Simulation summary

| Formula | Space group | Case | Functional | Remark | Result |
|---|---|---|---|---|---|
| β-Si3N4(0001) with 6.0 NH2 and 6.0 NH per nm² | - | band of the rock of NH2 bonded to Si (2 modes per cell) at the reacting site before the step N-H* + SiMe3Cl → N-SiMe2Cl* + CH4, 1.5 nm² cell | HSE06-D3(BJ) | such values missed their lab check in r2SCAN+rVV10; less sure, as it couples to atoms that were held | harmonic wavenumber (intensity-weighted mean) 884 cm-1 |
| melt-quenched amorphous InGaZnO4 (quench rate 3 K/ps) | - | Zn atom (bonded to 5 O; 3.16 Å from the defect) at an O vacancy holding one H (charge +1; as H on metal; the missing O was bonded to 1 In, 1 Ga and 1 Zn; nearest metals In at 1.7 Å, Ga at 2.1 Å, Zn at 2.2 Å, Zn at 2.8 Å and Ga at 3.0 Å) | r2SCAN meta-GGA | such values missed their lab check; a learned potential made the glass | quadrupole coupling C_Q of ⁶⁷Zn 21.7 MHz; field-gradient asymmetry η 0.44 |
| the aqueous cleavage of the Si-Cl bond of SiCl2(OH)-Cl by water | - | 3 further explicit waters, in pure water, associative path | ωB97M-V/C-PCM//B3LYP-D4 | this method missed its lab check; in ωB97M-V/SMD it lies below a neighboring minimum, so is no barrier from that side | Gibbs energy of the second transition state relative to the separated reactants (H transfer, 25 °C) 17.5 kJ/mol |
| pristine Cu(111) | - | Cl atom (bonded to 3 Cu of the surface; one of 2 alike) of reacted SOCl2 (split into OS (on Cu) and 2 × Cl (on Cu)), coverage 1.14 × 10¹⁴ cm⁻² | RPBE ΔSCF on r²SCAN+rVV10 geometries | not checked against measurements; other products may be lower | core-level Cl 2p3/2 binding-energy shift (relative to Cl bonded to S in gaseous SOCl2, after adding the adsorbate-free surface's work function) -3.39 eV |
| rutile TiO2 | - | (001) film strained 25% of the way to the lattice of MoO2, space group I212121, the ideal rutile cell's axes a ≤ b | r²SCAN+rVV10 | not checked against measurements; its symmetry isn't settled | lattice constant a 4.650 Å; lattice constant b 4.650 Å; lattice constant c 2.928 Å; volume per formula unit 31.65 Å³ |
| ruthenium (Ru) | P6_3/mmc, hexagonal | substrate-free layer, 0.21 nm thick, parallel to the (0001) plane, 1 monolayer | r2SCAN meta-GGA | this method missed its lab check on elements' work functions; magnetic here, unlike the bulk, perhaps spuriously | work function 5.02 eV |
| random zinc-blende Ga0.25Al0.75P alloy | - | - | r2SCAN meta-GGA | - | lattice constant a 5.473 Å; mean Al-P bond length 2.370 Å; mean Ga-P bond length 2.368 Å |
| SiC | F-43m | O on C's site at the Si core of the 30° Shockley partial, Burgers vector 1/6⟨112⟩, line along ⟨110⟩, glide plane (111), core structure: glide set, with its core atoms paired along the line, one defect per 12.3 Å of line | HSE06 on r²SCAN geometries | the same calculation in r2SCAN missed its lab check in Si | binding energy to the dislocation (positive if they attract, Fermi level 0.77 eV above the valence band) 0.42 eV; binding energy to the dislocation (positive if they attract, Fermi level 2.23 eV above the valence band) 1.27 eV |